DFT results

According to DFT-r2SCAN, the PdNiSn(100) surface (P2_1/m) (7.7 Å thin film) has a mean distance to the nearest neighbour of 2.582 Å, a distance between the film's outermost nuclei of 6.396 Å and a shortest distance between two atoms of 2.509 Å.

At the DFT-r2SCAN level, the HfAlC2(110) surface (P4/mmm) (11.3 Å thin film) shows a mean distance to the nearest neighbour of 2.191 Å, a distance between the film's outermost nuclei of 9.073 Å and a shortest distance between two atoms of 2.077 Å.

According to DFT-r2SCAN, the (10-10) surface of Y3Pt2AgIn3 (P-62m) (6.7 Å film) has a mean distance to the nearest neighbour of 2.830 Å, a distance between the film's outermost nuclei of 5.113 Å and a shortest distance between two atoms of 2.800 Å.

According to DFT-r2SCAN, the SrIn5(10-10) surface (P6/mmm) (17.9 Å thin film) has a mean distance to the nearest neighbour of 3.120 Å, a distance between the film's outermost nuclei of 16.46 Å and a shortest distance between two atoms of 2.982 Å.

At the DFT-r2SCAN level, the MgCuP(10-10) surface (P-62m) (10.9 Å thin film) shows a mean distance to the nearest neighbour of 2.427 Å, a distance between the film's outermost nuclei of 9.720 Å and a shortest distance between two atoms of 2.327 Å.

According to DFT-r2SCAN, the Nb3W2Mo2(10-11) surface (R-3m) (7.7 Å thin film) has a mean distance to the nearest neighbour of 2.601 Å, a distance between the film's outermost nuclei of 6.481 Å and a shortest distance between two atoms of 2.470 Å.

At the DFT-r2SCAN level, the Ti2Pt2InBi(110) surface (I-42d) (4.4 Å thin film) shows a mean distance to the nearest neighbour of 2.549 Å, a distance between the film's outermost nuclei of 3.118 Å and a shortest distance between two atoms of 2.436 Å.

According to DFT-HSE06, the HgAlSCl(11-20) surface (P3m1) (3.6 Å thin film) has a mean distance to the nearest neighbour of 2.559 Å, a distance between the film's outermost nuclei of 2.437 Å and a shortest distance between two atoms of 2.201 Å.

At the DFT-r2SCAN level, the MgAu2Ga(10-10) surface (P6_3/mmc) (3.8 Å thin film) shows a mean distance to the nearest neighbour of 2.674 Å, a distance between the film's outermost nuclei of 2.644 Å and a shortest distance between two atoms of 2.665 Å.

At the DFT-PBEsol level, the RhCo(100) surface (I4_1/amd) (7.2 Å thin film) shows a mean distance to the nearest neighbour of 2.500 Å, a distance between the film's outermost nuclei of 5.429 Å and a shortest distance between two atoms of 2.496 Å.

At the DFT-HSE06 level, the Pb4CdTe5(100) surface (C2/m) (15.4 Å thin film) shows a mean distance to the nearest neighbour of 3.010 Å, a distance between the film's outermost nuclei of 14.86 Å and a shortest distance between two atoms of 2.769 Å.

At the DFT-r2SCAN level, the (11-20) surface of Pt3CuAl6 (P3m1) (8.4 Å film) shows a mean distance to the nearest neighbour of 2.490 Å, a distance between the film's outermost nuclei of 6.408 Å and a shortest distance between two atoms of 2.437 Å.